First-principles data

| crystal | symmetry | system | functional | remark | result |
|---|---|---|---|---|---|
| Mg2GeO4 | Fd-3m | neutral Ge vacancy, 28-atom cell, from the pure elements | MS2 | doubtful: it includes the strain energy of another functional's geometry | formation energy E$_{f}$ 12.02 eV |
| Ge1 Si1 Ti2 | No. 51 | antimony substitutional on silicon (Sb$_{\mathrm{Si}}$), 25% Sb-doped | rev-vdW-DF2 | - | average DOS within approximately ±0.4 eV of the Fermi level 0.674 states/eV per atom |
| monoclinic WP$_{2}$ | - | selenium substitutional on phosphorus (Se$_{\mathrm{P}}$) (8-fold site), 1 out of 24 | MS2 | doubtful: it includes the strain energy of another functional's geometry | substitution energy E$_{sub}$ 1.03 eV |
| WMo3S8 | Imm2 | Bi substituting for Mo (site 1 of 2), 1 in 6 | r²SCAN+D3(BJ) | - | substitution energy E$_{sub}$ 6.71 eV |
| Janus PtSSe | - | 2D sheet, thickness of 4 layers | DFT (PBE) | doubtful | average DOS within approximately ±0.2 eV of the Fermi level 0.147 states/eV per atom |
| Cr1 Mo1 N4 W2 | No. 8 | - | optB88-vdW | - | average DOS within approximately ±0.4 eV of the Fermi level 0.560 states/eV per atom; spin polarization near the Fermi level 17.42 %; maximum atom-resolved spin moment 1.419 μ_B |
| Ge3 Si5 Sn4 | No. 8 | neutral silicon vacancy (V$_{\mathrm{Si}}$) (site 1 of 5), 36-atom supercell | DFT-LDA | doubtful | total spin moment per cell 0.000 μ_B |
| Ge2 N8 Si3 Sn1 | No. 6 | - | DFT (r2SCAN) | - | modulus of rigidity (Hill average) 87.25 GPa; E$_{Hill}$ 224.3 GPa |
| In2 N1 P1 (11$\bar{2}$0) surface | No. 156 | 5.7 Å slab | PBE+D3(BJ) | doubtful: it includes the strain energy of another functional's geometry | specific surface energy 0.78 J/m2 |
| rhombohedral KNbO$_{3}$ | - | - | DFT-LDA | - | calculated widest DOS gap near the Fermi level E$_{F}$ 2.391 eV; calculated occupied-unoccupied gap 2.391 eV |
| Ag1 As2 Cu1 S2 (100) surface | No. 31 | 3.9 Å slab | DFT (PBE) | - | specific surface energy 0.25 J/m2 |
| Ga1 P1 S1 Zn1 (11$\bar{2}$0) surface | No. 160 | 5.7 Å slab | DFT (PBE) | - | ionization potential (IP) 5.70 eV |
| Ca6 Mn1 N5 | No. 193 | neutral calcium interstitial (Ca$_{\mathrm{i}}$), pure-element reservoirs, 24-atom supercell | SevenNet-0 (machine-learned potential) | - | formation energy E$_{f}$ 1.63 eV |
| SiGe | Ama2 | (010) surface, 22.2 Å film, hydrogen-capped | DFT (PBE) | - | calculated minimum direct energy gap 0.651 eV |
| ZrMnAuIn | P4mm | (110) surface, 9.8 Å film | DFT (PBE) | - | average DOS within approximately ±0.2 eV of the Fermi level 0.750 states/eV per atom; spin polarization near the Fermi level -32.49 %; maximum atom-resolved spin moment 3.557 μ_B |
| YScCl6 | R3 | sheet, 1 layer | hybrid DFT (HSE06) | - | electron affinity 3.45 eV |
| Ir3 Pt1 | No. 59 | gold substitutional on platinum (Au$_{\mathrm{Pt}}$), 12.5% Au-doped | DFT (PBEsol) | - | average DOS within approximately ±0.4 eV of the Fermi level 1.085 states/eV per atom |
| Al1 B1 N2 | No. 8 | - | PBE+D3(BJ) | - | cell length a 9.362 Å; b lattice parameter 2.809 Å; c-axis length 8.103 Å |
| Ba6 Ge1 I4 Si1 (010) surface | No. 43 | 7.1 Å slab | SevenNet-0 (machine-learned potential) | - | specific surface energy 0.16 J/m2 |
| As2 N5 P1 | No. 8 | - | optB88-vdW | - | calculated band gap 1.90 eV |
| Co1 Fe2 Ni1 | No. 25 | platinum substitutional on nickel (Pt$_{\mathrm{Ni}}$) (next to 3 Co, 8 Fe and 1 Ni), 1 out of 6 | PET-OMat-S (machine-learned potential) | - | substitution energy E$_{sub}$ -0.29 eV |
| Hf1 O4 Zr1 | No. 115 | neutral oxygen vacancy (V$_{\mathrm{O}}$) (site 2 of 2), in-plane strain: -0.75% biaxial, plane: (001), cell size: 24 atoms, μ$_{i}$ = μ$_{i}$(pure element) | DFT-LDA | - | formation energy E$_{f}$ 6.62 eV |
| Al1 Cl3 | No. 12 | 2D sheet, thickness of 2 layers | r²SCAN+D4 | - | hole effective mass (harmonic mean over directions) 1.834 m0 |
| O4 Sn1 Ti1 | No. 119 | - | DFT (r2SCAN) | - | calculated band gap 2.86 eV |
| Al1 As1 | - | slab cut parallel to the (110) plane, ~12 Å thick, outermost As replaced by Sb | DFT (PBE) | - | ionization potential (IP) 4.64 eV |
| C1 Cl2 N2 Sr2 (010) surface | No. 12 | 10.6 Å slab | DFT (PBEsol) | - | mean NN distance 2.080 Å; film thickness measured between the outermost atomic centers 8.733 Å; minimum interatomic distance 1.234 Å |
| TaNbS2Se2 | C2/m | sheet, 2 layers | PBE+D3(BJ) | - | average DOS within approximately ±0.2 eV of the Fermi level 0.512 states/eV per atom |
| Ge3 Sn1 | No. 156 | neutral germanium vacancy (V$_{\mathrm{Ge}}$) (next to 4 Ge), 36-atom supercell | DFT-LDA | - | average DOS within approximately ±0.4 eV of the Fermi level 0.205 states/eV per atom |
| C3 Mo3 N1 Ti1 | No. 156 | - | DFT (r2SCAN) | doubtful: it includes the strain energy of another functional's geometry | energy of mixing ΔE$_{mix}$ (reference states: TiMo$_{3}$N$_{4}$ and TiMo$_{3}$C$_{4}$, both in space group P$\bar{6}$m2) 17.69 meV/atom |
| As1 In4 N3 | No. 8 | - | DFT (PBE) | doubtful: it includes the strain energy of another functional's geometry | formation enthalpy 0.21 eV atom⁻¹ |
| 3R-WS2 | R3m | sheet, 3 layers | PBE+D3(BJ) | - | cleavage energy E$_{cl}$ 0.58 J/m2 |
| Hf1 Re1 Ta1 | No. 74 | - | DFT (PBE) | - | volume per atom 18.7 Å³/atom |